## Ta<sub>3</sub>Ru<sub>8</sub>Sn<sub>5</sub> [P4/mmm]
DFT-r2SCAN results
enthalpy of formation: -0.3 eV/atom